{"formula": "surface reaction ZrF4* + AlCl3* → AlCl3F* + ZrF3* on Al-terminated D0_23-ZrAl3(110)", "xc": "rev-vdW-DF2", "TS Zr···F distance (bond cleavage) [Å]": 2.94, "F···Al distance in the TS geometry (bond making) [Å]": 2.07, "imaginary frequency of the transition state (magnitude, rigid slab) [cm^-1]": 101, "q_ads(TS), net Bader charge [e]": -2.47, "ΔZPE‡ (forward) [eV]": -0.02}